Calculated properties

Ba₃SrTaNbO₉ (P3m1) by r2SCAN (remark: doubtful: the cell and its end members may not have kept one structure) => energy of mixing from Ba3SrTa2O9 and Ba3SrNb2O9 in the P-3m1 structure -0.257 meV/atom